Compound; Space group; Case; Method; Result
copper germanium sulphide (Cu2GeS3); Imm2; +2.4% axial strain along [001] at fixed cross-section; HSE06; "elastic strain energy 3.341 meV/atom; applied uniaxial stress (σ > 0 for tension) 2.348 GPa"
Sr2PbO4-type dicadmium stannate; -; uniaxial strain ε = +2.25% along [001]; PET-MAD-S 1.6+D3(BJ) (machine-learned potential); "elastic strain energy 4.003 meV/atom; applied uniaxial stress (σ > 0 for tension) 4.506 GPa"
Cs5H3F2; C2/m; (001) plane strained biaxially by +2.4%; r2SCAN; "elastic strain energy 2.930 meV/atom; average of the two in-plane principal stresses (tension taken as positive) 0.636 GPa"
zinc-blende beryllium telluride; -; shear strain of +1.12% between the [110] and [001] directions; SCAN; "elastic strain energy 0.476 meV/atom; σ_shear 0.591 GPa"
HgZn4Se2Te3; R3m; +2.4% uniaxial strain along [11-20], other dimensions held; r2SCAN; "elastic strain energy 3.995 meV/atom; applied uniaxial stress (σ > 0 for tension) 1.896 GPa"
ZnIn2SnO6; R3; +2.4% uniaxial strain along [0001]; PBEsol+D3; "elastic strain energy 3.767 meV/atom; applied uniaxial stress (σ > 0 for tension) 3.678 GPa"
zircon lutetium vanadate; -; (001) plane strained biaxially by +0.8%; r2SCAN+rVV10; "elastic strain energy 1.423 meV/atom; average of the two in-plane principal stresses (tension taken as positive) 2.223 GPa"
gamma-indium(II) selenide; R3m; (0001) plane strained biaxially by +1.2%; r2SCAN+D3(BJ); "elastic strain energy 2.151 meV/atom; average of the two in-plane principal stresses (tension taken as positive) 0.979 GPa"